## SnScBaF (P4/nmm)
vdW-DF3-opt2 results
formation enthalpy: -1.86 eV per atom